We ran the study of doping limits (r²SCAN, against HSE06's band edges) on NdZnAsO (#166) and found that its upper limit of the Fermi level under n-type doping, measured down from the CBM is 0.73 eV and its p-type Fermi-level pinning energy above the valence-band maximum is -0.94 eV.

When Sn4B2O11 (#2) is calculated with the study of doping limits (r²SCAN, against HSE06's band edges), the upper limit of the Fermi level under n-type doping, measured down from the CBM is -1.77 eV and the p-type Fermi-level pinning energy above the valence-band maximum is 1.56 eV.

We ran the study of doping limits (r²SCAN, against HSE06's band edges) on α-Al4SiC4 and found that its upper limit of the Fermi level under n-type doping, measured down from the CBM is 0.81 eV and its lesser of the p-type doping limit above EV and the n-type doping limit below EC is 0.81 eV.

When Ga2ZrSe4 (P3m1) is calculated with the study of doping limits (r²SCAN+rVV10, against HSE06's band edges), the upper limit of the Fermi level under n-type doping, measured down from the CBM is -1.52 eV.

When Tl3InO6 (#148) is calculated with the study of doping limits (r²SCAN, against HSE06's band edges), the upper limit of the Fermi level under n-type doping, measured down from the CBM is -2.50 eV and the p-type Fermi-level pinning energy above the valence-band maximum is 1.23 eV.

We ran the study of doping limits (r²SCAN, against HSE06's band edges) on Li2CdSiTe4 (Pmn21) and found that its upper limit of the Fermi level under n-type doping, measured down from the CBM is 0.95 eV, its p-type Fermi-level pinning energy above the valence-band maximum is 0.57 eV and its lesser of the p-type doping limit above EV and the n-type doping limit below EC is 0.57 eV.

We ran the study of doping limits (r²SCAN+rVV10, against HSE06's band edges) on AgAu2In3O6 (#12) and found that its upper limit of the Fermi level under n-type doping, measured down from the CBM is -0.07 eV.

We ran the study of doping limits (r²SCAN, against HSE06's band edges) on K3AgSn2O6 (#4) and found that its upper limit of the Fermi level under n-type doping, measured down from the CBM is 1.18 eV.

We ran the study of doping limits (r²SCAN+rVV10, against HSE06's band edges) on NaGaSe2 (#122) and found that its upper limit of the Fermi level under n-type doping, measured down from the CBM is 0.87 eV.

When Li3CuGa2Al2Ge8N16 (P1) is calculated with the study of doping limits (r²SCAN, against HSE06's band edges), the upper limit of the Fermi level under n-type doping, measured down from the CBM is 0.85 eV, the p-type Fermi-level pinning energy above the valence-band maximum is 0.89 eV and the lesser of the p-type doping limit above EV and the n-type doping limit below EC is 0.85 eV.

We ran the study of doping limits (r²SCAN, against HSE06's band edges) on CdZnGe2P4 (I-4) and found that its upper limit of the Fermi level under n-type doping, measured down from the CBM is 0.25 eV and its p-type Fermi-level pinning energy above the valence-band maximum is 0.13 eV.

We ran the study of doping limits (r²SCAN, against HSE06's band edges) on Li2ZnSnSe2S2 (#4) and found that its upper limit of the Fermi level under n-type doping, measured down from the CBM is 1.07 eV.